crystal, space group, case, theory, strain energy E_s [meV/atom], shear component of the stress tensor [GPa]
BaBiO2I, "I4mm, #107", +4.5% [100]/[001] shear strain, PBEsol, 2.304, 0.696